{"formula": "reaction dmap* + CH3OH* → Hdmap* + CH3O* on Ni(111)", "case": "Hdmap: 1-dimethylamino-2-propanol, dmap: 1-dimethylamino-2-propoxide", "xc": "r²SCAN+rVV10//rev-vdW-DF2", "remark": "not checked against measurements", "reaction energy (each species adsorbed separately) [eV]": 0.42}
{"formula": "clean w-ZnO(10-10)", "case": "etch step *Zn + *OH + HF(g) → *Zn-F + H2O(g) (HF turning OH into H2O; once the site has reacted with 1 HF), 1.34 nm² surface cell", "xc": "rev-vdW-DF2//r²SCAN+rVV10", "remark": "not checked against measurements", "reaction energy (from the separated reactants to the separated products) [eV]": -0.08}
{"formula": "CH2CH* → CH2C* + H* on Co(0001)", "xc": "RPBE//rev-vdW-DF2", "remark": "not checked against measurements", "reaction energy (each species adsorbed separately) [eV]": -0.27}
{"formula": "the reaction Ti(CH3CH(CH3)O)(CH3C(CH3)O)* → Ti(CH3CH(CH3)O)* + CH3C(CH3)O* on N/Ti-terminated TiN(100)", "xc": "optB88-vdW//rev-vdW-DF2", "remark": "this method puts whole depositions too far uphill", "reaction energy (each species adsorbed separately) [eV]": 2.03}
{"formula": "surface reaction CHCHCHCO_ads → CHCHCH_ads + CO_ads over Rh(211)", "xc": "r²SCAN+rVV10//rev-vdW-DF2", "remark": "not checked against measurements; the slab's lower magnetic state isn't used", "reaction energy (each species adsorbed separately) [eV]": -0.80}
{"formula": "2×1-reconstructed clean Si(001)", "case": "reaction BH3(g) → BH2* + H* (dissociative adsorption; BH2 goes to the As atom and H to the Si atom) at the two atoms of one dimer (bare Si and bare As), 2.36 nm² surface cell", "xc": "r²SCAN+rVV10", "remark": "not checked against measurements; other bonds change too", "reaction energy (from the separated reactants to the product) [eV]": -1.67}
{"formula": "dissociation step O2(ad) → 2 O(ad) on tetragonal MoSi2(112) with Si termination and 12.1 × 10¹⁴ preadsorbed O atoms per cm²", "case": "surface cell area 1.24 nm²", "xc": "rev-vdW-DF2", "remark": "not checked against measurements; the surface itself rearranges; it may split as it lands; the layer rearranges into a higher form than its reference, and a lower one may exist; the layer has a lower arrangement that the search missed; may include a further rebuilding of the surface", "reaction energy (each species adsorbed separately) [eV]": -3.27}
{"formula": "reaction Ru(chd)(CO)3* → Ru(cyclo[CH2CHCHCHCHCH])(CO)3* + H* on Ru(10-15)", "case": "chd: 1,3-cyclohexadiene", "xc": "r²SCAN+rVV10//rev-vdW-DF2", "remark": "this method puts whole depositions too far uphill", "reaction energy (each species adsorbed separately) [eV]": -1.27}